[DFT (PBEsol)] α-cristobalite SiO2(101) surface with 4.9 single silanol groups per nm², band of the O-H stretch of weakly hydrogen-bonded OH bonded to Mg and Si (one mode per cell) at the reacting site after the step Mg-O-H* + Hf(NMe2)4 → Mg-O-Hf(NMe2)3* + HNMe2 (earlier: MgCp2 binds at O-H and loses Cp as CpH, then H2O replaces the grafted group's Cp with OH, releasing CpH), 1.6 nm² cell (remark: not checked against measurements; the product may have lower forms; rough, from few k-points): IR intensity per cell summed over both in-plane directions = 670 km/mol